{"compound": "Ge₁₉As₁₇S₃₃Se₃₁ glass", "method": "r2SCAN+rVV10", "remark": "a learned potential made the glass", "harmonic heat capacity at 100 K [J g⁻¹ K⁻¹]": 0.240, "harmonic heat capacity at 150 K [J g⁻¹ K⁻¹]": 0.302, "harmonic heat capacity at 200 K [J g⁻¹ K⁻¹]": 0.337, "harmonic heat capacity at 250 K [J g⁻¹ K⁻¹]": 0.358, "harmonic heat capacity at room temperature [J g⁻¹ K⁻¹]": 0.371, "harmonic heat capacity at 400 K [J g⁻¹ K⁻¹]": 0.385}